Simulation summary

According to r2SCAN, the neutral point defect V_W (site 1 of 2) in Ir3Ru3W2 [Pm] (32-atom cell, from the pure elements) has a defect formation energy of 4.5 eV.
At the MS0 level, GeHf2 [I4/mcm] shows a density of states within about 0.4 eV of the Fermi energy of 0.409 states/eV per atom.